Calculated properties

Task: estimate the r2SCAN meta-GGA result for hexagonal Sc$_3$CoIn (No. 194).
Answer: mean atomic volume 21.0 Å³ per atom

Task: estimate the rMS-RPBEl result for tetragonal Ag$_2$InO$_4$ (No. 88).
Answer: density of states within about 0.4 eV of the Fermi energy 0.466 states/eV per atom

Q: What does DFT (PBEsol) give for tetragonal Nb$_8$Re (No. 139)?
A: The density of states within about 0.2 eV of the Fermi energy is 1.114 states/eV per atom, the G$_H$ is 36.62 GPa, the modulus of elasticity (Hill average) is 103.5 GPa, the elastic stiffness constant C$_{11}$ is 290.2 GPa, the elastic stiffness constant C$_{12}$ is 141.5 GPa and the elastic stiffness constant C$_{13}$ is 159.8 GPa.

Q: What does WC give for TiTaW4 (F-43m) (remark: doubtful: it includes the strain energy of another functional's geometry)?
A: The E$_{form}$ is 0.06 eV per atom.

Q: What does EAM (force field) give for TiNiCu4Al2 (Pmmm) (+2% biaxial strain in the (010) plane)?
A: The mean atomic volume is 14.2 Å³ per atom.

Task: estimate the r2SCAN meta-GGA result for cubic Cu$_3$Ge (No. 221).
Answer: mean atomic volume 12.5 Å³ per atom

Task: estimate the DFT (PBEsol) result for tetragonal Sc$_2$GaAlN$_4$ (No. 82) (uniaxially strained by -3% along [110]).
Answer: lowest zone-centre optic mode frequency (negative when imaginary) 206.9 cm⁻¹, average ε$_∞$ 6.248 and isotropically averaged refractive index n(λ → ∞) 2.499

Task: estimate the PET-MAD-S 1.6 (machine-learned potential) result for rhombohedral CsTcF$_6$ (No. 166).
Answer: mean atomic volume 18.0 Å³ per atom